[r2SCAN+rVV10] Hg₂CdZnSeS₂Te (Pm) (remark: doubtful: it includes the strain energy of another functional's geometry): formation energy = -0.44 eV per atom
[r2SCAN-L] Zn3S2Te (P3m1): formation energy = -0.74 eV per atom
[optB86b-vdW] Ru₂MnV (P4/mmm) (remark: doubtful: it includes the strain energy of another functional's geometry): formation energy = -0.12 eV per atom
[HSE06] PdIn₂Au₂Sb (R3m): formation energy = -0.21 eV per atom
[MS-PBEl] Cu₂BeGeSe₄ (I4̄2m) (remark: doubtful: it includes the strain energy of another functional's geometry): formation energy = -0.32 eV per atom
[r2SCAN+SOC] TiMo2GaC2 (P63/mmc): formation energy = -0.53 eV per atom
[PBEsol] Tl₂YCsI₆ (R3): formation energy = -1.29 eV per atom
[MACE-MPA-0 (machine-learned potential)] Sn₂CdPtBa (Imm2): formation energy = -0.60 eV per atom
[r²SCAN] AuPd₂Sc₃ (P4/mmm): formation energy = -0.91 eV per atom
[HSE06] BaHfP2O8 (P-3m1): formation energy = -3.00 eV per atom
[PET-MAD-S 1.6 (machine-learned potential)] Al5N2As3 (Imm2): formation energy = -0.74 eV per atom
[SevenNet-0+D3(BJ) (machine-learned potential)] TiAg₃LiSe₂S₂ (Cmm2): formation energy = -0.61 eV per atom
[r²SCAN] mercury(II) bromide (P3m1) (remark: doubtful: it includes the strain energy of another functional's geometry): formation energy = -0.64 eV per atom; vs lab value: HgBr2 (orthorhombic, Cmc21): formation enthalpy -170.7 kJ/mol (298.15 K)
[optB88-vdW] Zn₂HgMgS₄ (R3m) (remark: doubtful: it includes the strain energy of another functional's geometry): formation energy = -0.91 eV per atom
[vdW-DF3-opt2] Ca₃SeTe₂ (Immm): formation energy = -1.83 eV per atom
[r²SCAN] MgCdSn2P4 (I-4): formation energy = -0.30 eV per atom
[r2SCAN+SOC] Au₃Mo₂Mg (P4/mmm): formation energy = 0.03 eV per atom
[TPSS] GaZn₃InSe₆ (R3m) (remark: doubtful: it includes the strain energy of another functional's geometry): formation energy = -0.57 eV per atom
[HSE06] ordered InAs₀.₇₅Sb₀.₂₅ (R3m): formation energy = -0.31 eV per atom
[optB88-vdW] CdAgKS₂ (P2/c): formation energy = -0.89 eV per atom
[HSE06] TiZr₄ScSi₄ (P4/m) (remark: doubtful: it includes the strain energy of another functional's geometry): formation energy = -0.92 eV per atom
[OFR2] CdZnHg2STe3 (Amm2): formation energy = -0.35 eV per atom
[HSE06] Ti2InAl (P4/mmm) (remark: doubtful: it includes the strain energy of another functional's geometry): formation energy = -0.34 eV per atom
[PBEsol] SnPdY₂ (Amm2): formation energy = -0.83 eV per atom